Computed values

When orthorhombic YTaRhIrSb2 (I2_12_12_1) is calculated with Meep, on r²SCAN with the gap of HSE06, the WGP extinction ratio at 365 nm is 50.3 dB and the wire-grid polarizer transmittance at 365 nm is 59 %.
We ran Meep, on r²SCAN with the gap of HSE06 on monoclinic RhIrSb2S2 (P2_1) and found that its WGP extinction ratio at 365 nm is 49.9 dB and its wire-grid polarizer transmittance at 365 nm is 59 %.
We ran Meep, on r²SCAN on orthorhombic strontium calcium silicide SrCa3Si4 (Pmm2) and found that its WGP extinction ratio at 365 nm is 31.6 dB and its wire-grid polarizer transmittance at 365 nm is 65 %.
We ran Meep, on r²SCAN on trigonal tantalum niobium molybdenum silicide TaNbMoSi6 (P3_112) and found that its WGP extinction ratio at 365 nm is 65.0 dB and its wire-grid polarizer transmittance at 365 nm is 57 %.
We ran Meep, on r²SCAN on tetragonal intermetallic RuGaAl (P4/nmm) and found that its WGP extinction ratio at 365 nm is 50.4 dB and its wire-grid polarizer transmittance at 365 nm is 60 %.
When 3R-MoSeS (gap: G0W0, wavelength: 365, period: 100, width: 30, height: 150) is calculated with Meep, on r²SCAN with the gap of G0W0 from r²SCAN, the WGP extinction ratio at 365 nm is 45.8 dB and the wire-grid polarizer transmittance at 365 nm is 61 %.
When monoclinic iridium telluride IrTe3 (P2_1/c) (gap: HSE06, wavelength: 365, period: 100, width: 30, height: 150) is calculated with Meep, on r²SCAN+rVV10 with the gap of HSE06, the WGP extinction ratio at 365 nm is 46.9 dB and the wire-grid polarizer transmittance at 365 nm is 61 %.
When Y3HfInAlSi4 (Pm) (gap: HSE06, wavelength: 365, period: 100, width: 30, height: 150) is calculated with Meep, on r²SCAN, the WGP extinction ratio at 365 nm is 35.8 dB and the wire-grid polarizer transmittance at 365 nm is 66 %.
When rhombohedral scandium zirconium nitride Sc3Zr2N4 (R-3m) is calculated with Meep, on r²SCAN, the WGP extinction ratio at 365 nm is 7.4 dB and the wire-grid polarizer transmittance at 365 nm is 66 %.
When tetragonal niobium vanadium rhenium oxide Nb8V2Re4O7 (P4/mmm) is calculated with Meep, on r²SCAN, the WGP extinction ratio at 365 nm is 34.1 dB and the wire-grid polarizer transmittance at 365 nm is 64 %.
When orthorhombic tungsten manganese boride WMnB2 (Amm2) is calculated with Meep, on r²SCAN, the WGP extinction ratio at 365 nm is 27.2 dB and the wire-grid polarizer transmittance at 365 nm is 65 %.
We ran Meep, on r²SCAN on tetragonal barium aluminum silicide BaAlSi (P4/nmm) and found that its WGP extinction ratio at 365 nm is 32.9 dB and its wire-grid polarizer transmittance at 365 nm is 66 %.